ordered In0.2Al0.8N (space group #44), neutral nitrogen vacancy (next to 3 Al and 1 In), 50-atom cell, chemical potentials of the pure elements; DFT-HSE06; E_f: 4.6 eV